crystal & system & method & zero-point correction to the activation barrier (from the adsorbed state) [eV] & zero-point correction to the transition-state energy (relative to the separated reactants) [eV] & zero-point correction to the adsorption energy before reaction [eV] & zero-point correction to the reaction energy (from the separated reactants to the separated products) [eV] \\
\hline
α-cristobalite SiO2(101) with 4.9 single silanols per nm² & reaction Ta-O-H* + TiCl4 → Ta-O-TiCl3* + HCl (next cycle's ligand exchange; following O-H* + TaCl5 → O-TaCl4* + HCl and then O-TaCl4* + H2O → O-TaCl3(OH)* + HCl and then O-TaCl3(OH)* + H2O → O-TaCl2(OH)2* + HCl and then O-TaCl2(OH)2* + H2O → O-TaCl(OH)3* + HCl and then O-TaCl(OH)3* + H2O → O-Ta(OH)4* + HCl; the grafted Ta is bonded to one O and one OH of the surface), 1.63 nm² cell & r2SCAN+rVV10 & -0.15 & -0.11 & 0.03 & -0.11 \\